Calculated properties

MS2 predicts that tetragonal LuNi$_2$Si$_3$ (space group I4/mmm, No. 139) has a density of states within about 0.4 eV of the Fermi energy of 0.461 states/eV per atom.